First-principles data

Compound, Space group, Case, Functional, Result
Mg6Zn4In3Te14, "P-3m1, trigonal", -, rev-vdW-DF2, magnetic moment per atom 0.00 Bohr magnetons per atom
ZnBeScAlO5, Pc, (101) surface, DFT (r2SCAN), surface energy γ 1.33 J/m²
Nb3As2S2(0001) surface, "P63/mmc, hexagonal", -, DFT (r2SCAN), work function Φ 5.98 eV
Mg2GaSbN4, "Pc, monoclinic", -, r2SCAN+rVV10, mean atomic volume 12.8 Å³/atom
indium vanadate, "P-1, triclinic", NM calculation, DFT (r2SCAN), formation energy -2.24 eV atom⁻¹
Al3VO6(11-26) surface, "R32, rhombohedral", -, r2SCAN+U, surface energy γ 1.95 J/m²
Nb15MoCo16Sn16, "I-43m, cubic", -, DFT (r2SCAN), mean atomic volume 17.3 Å³/atom
gallium selenate, "R-3, rhombohedral", -, hybrid DFT (HSE06), calculated bandgap energy 4.96 eV
Sr3GeI2, "C2/m, monoclinic", -, r2SCAN+rVV10, formation energy -1.36 eV atom⁻¹
Mg2Zr, "P-3m1, trigonal", -, DFT (PBEsol), mean atomic volume 22.5 Å³/atom
Cs4In3AlSi2P8, P222, -, r2SCAN+rVV10, Wulff shape elongation 1; flatness of the minimum-surface-energy crystal shape 1.58; area fraction of the dominant facet family in the Wulff shape 42 %; weighted surface energy of the Wulff shape 0.54 J/m²; formation energy at a particle size of 5 nm -0.427 eV atom⁻¹; Wulff shape sphericity Ψ 0.91
La3YSi4O13, "P-1, triclinic", -, DFT (r2SCAN), theoretical density 4.81 g/cm3; formation energy ΔEcp relative to the most competing phases 56 meV atom⁻¹; E_coh per atom 6.79 eV atom⁻¹
SrLaSc2O5F, Cmc21, -, hybrid DFT (HSE06), calculated min. direct gap 5.79 eV; calculated SOC-corrected band gap 5.74 eV
samarium oxychloride, "P4/nmm, tetragonal", -, DFT (r2SCAN), high-frequency dielectric constant ε∞ (r2SCAN) 4.06
Mg7Cd2O9, "Immm, orthorhombic", -, DFT (r2SCAN), compression modulus 159 GPa
LiTlMgGeSe4, "I-4, tetragonal", -, DFT (r2SCAN), magnetic moment per atom 0.00 Bohr magnetons per atom